When Al7SiP6As2 (Imm2) (middle dopant–dopant configuration) is calculated with SCAN+rVV10, the calculated largest gap near EF is 1.620 eV and the calculated energy separation between the highest filled and lowest empty states is 0.000 eV.